{"formula": "CaRuAs2", "sg": "P4/nmm", "xc": "DFT (r2SCAN)", "computed E_gap [eV]": 0.00}
{"formula": "NaTl4Np3S8", "sg": "R-3m", "xc": "hybrid DFT (HSE06)", "computed E_gap [eV]": 0.00}
{"formula": "AsS2", "sg": "P-1", "xc": "hybrid DFT (HSE06)", "computed E_gap [eV]": 2.32}
{"formula": "Ca2NiPoO6", "sg": "P2_1/c", "xc": "hybrid DFT (HSE06)", "computed E_gap [eV]": 1.98}
{"formula": "Ga2ZrI6", "sg": "R-3", "xc": "hybrid DFT (HSE06)", "computed E_gap [eV]": 1.67}
{"formula": "K2S3O6", "sg": "Pnma", "xc": "hybrid DFT (HSE06)", "computed E_gap [eV]": 5.07}
{"formula": "Bi2NiTiO6", "sg": "P2_1/c", "xc": "hybrid DFT (HSE06)", "computed E_gap [eV]": 3.34}
{"formula": "LiAg2PO4", "sg": "I-4", "xc": "hybrid DFT (HSE06)", "computed E_gap [eV]": 2.79}
{"formula": "LiCa2CuH6", "sg": "Fm-3m", "xc": "hybrid DFT (HSE06)", "computed E_gap [eV]": 1.01}
{"formula": "Cs2HgCl", "sg": "Cmcm", "xc": "r²SCAN+rVV10", "computed E_gap [eV]": 0.00}
{"formula": "KNpVCl6", "sg": "P-31c", "xc": "hybrid DFT (HSE06)", "computed E_gap [eV]": 3.77}
{"formula": "Cu2CdGeSe3S", "sg": "Cm", "xc": "hybrid DFT (HSE06)", "computed E_gap [eV]": 1.02}